Calculated properties

Rb2NaAgSe2 [Ibam, No. 72] by r²SCAN+rVV10 shifted to the HSE06 gap -> theoretical absorption onset energy minus bandgap 0.11 eV, direct absorption onset at α = 10 μm⁻¹ 3.47 eV, α at 589 nm (direct transitions only) 0.00 per μm, maximum theoretical PV efficiency for a 0.5-micrometer-thick absorber (direct absorption only) 16.4 %
C22H18CuN10O14S4 [P-1, No. 2] by r²SCAN+rVV10 -> number of 2p electrons per nitrogen atom in filled states 2.4, centroid of the occupied N 2p PDOS (E_VBM = 0) -6.40 eV, number of 1s electrons per hydrogen atom in filled states 0.6, centroid of the occupied H 1s PDOS (E_VBM = 0) -5.21 eV, number of 3p electrons per sulfur atom in filled states 3.8, centroid of the occupied S 3p PDOS (E_VBM = 0) -3.26 eV
SmPd3S4 [Pm-3n, No. 223] by DFT (r2SCAN) -> number of 5d electrons per samarium atom in filled states 1.8, number of 4d electrons per palladium atom in filled states 9.0, centroid of the occupied Pd 4d PDOS (EF = 0) -3.27 eV, number of 3p electrons per sulfur atom in filled states 4.5, centroid of the occupied S 3p PDOS (EF = 0) -4.38 eV
Y2SnI2 [R-3m, No. 166] by r²SCAN+rVV10 -> number of 5p electrons per iodine atom in filled states 5.3, centroid of the occupied I 5p PDOS (E_VBM = 0) -3.98 eV